Simulation summary

PBEsol gives Cu₃MgBa₂Sb₂P₂ (space group Pmm2) (1 + 1 superlattice) an atomic volume of 21.3 Å3/atom.
HSE06 predicts that HgZnMg₄As₄ (space group P3m1) (2 + 2 superlattice) has an atomic volume of 20.9 Å3/atom.